Computed values

crystal  space group  case  theory  result
SnTe₂  Pa3̄  (001) face, film thickness 14.9 Å  DFT-r2SCAN  ionisation energy 4.30 eV
Ba3Cd2Sb4  C2/m  (010) surface, 4.9 Å film  HSE03  electron affinity χ 2.60 eV